Simulation summary

PBEsol gives neutral interstitial S in Pb$_6$SSe$_4$Te in No. 1 (36-atom cell, μ$_i$ = μ$_i$(pure element)) an energy of formation of 0.88 eV.

r2SCAN gives a neutral Ge vacancy in Rb2GeF6 in P63mc (36-atom cell) (remark: doubtful: the cell, or its vacuum, may be too small for this result) a total spin moment per cell of 4 Bohr magnetons and a maximum site-projected spin moment of 0.770 Bohr magnetons.